Calculated properties

surface dissociation step HfH(NH₂)F* + * → Hf(NH₂)F* + H* on Hf/N-terminated HfN(100) by rev-vdW-DF2 => r(Hf···H) of the scissile bond in the transition structure 3.40 Å, magnitude of the TS imaginary frequency with the slab atoms held fixed 309 cm-1, q_ads(TS), net Bader charge -0.77 e, ΔE_ZPE‡ for the forward reaction -0.06 eV